At the r²SCAN on HSE06 geometries level, Be on Ga's site next to Sn on Ga's site in beta-Ga2O3 [C2/m] (charge +1, spin 1/2, on the Ga site with 4 O at a mean 1.84 Å and the Ga site with 6 O at a mean 2.00 Å, about Cs symmetry, nucleus: Be with 3 O at 1.59 to 1.67 Å, part of the defect, 1.95 Å from the atom with the most spin) shows an A_iso(⁹Be) of 2.87 MHz, a ⁹Be dipolar HFC constant A_dip (A∥ = A_iso + 2A_dip) of -0.92 MHz, an e²qQ/h (⁹Be) of 1.13 MHz and a spin density integrated over the atom's Voronoi cell of -0.008 electrons.
At the HSE level, a complex of a substitutional Mg impurity and a substitutional Be impurity (MgC–BeC) in diamond (carbon) (charge +1, spin 1/2, about Cs symmetry, nucleus: Be with 6 C at 1.64 to 1.88 Å and 1 Mg at 1.91 Å, part of the defect, 3.51 Å from the atom with the most spin) shows an A_iso(⁹Be) of 0.16 MHz, a ⁹Be dipolar HFC constant A_dip (A∥ = A_iso + 2A_dip) of 0.27 MHz, an e²qQ/h (⁹Be) of 1.69 MHz, a ηQ of 0.14, a spin density integrated over the atom's Voronoi cell of 0.002 electrons and a site-projected net spin of p character (PAW sphere) of 0.002 electrons.
At the PBEsol on HSE06 geometries level, Be on Ga's site next to Mg on Ga's site in wurtzite GaN [P63mc] (charge -1, spin 1/2, about C1 symmetry, nucleus: Be with 4 N at 1.79 to 1.83 Å, part of the defect, 1.83 Å from the atom with the most spin) shows an A_iso(⁹Be) of 2.55 MHz, a ⁹Be dipolar HFC constant A_dip (A∥ = A_iso + 2A_dip) of -0.50 MHz, an e²qQ/h (⁹Be) of 0.32 MHz and a spin density integrated over the atom's Voronoi cell of 0.001 electrons.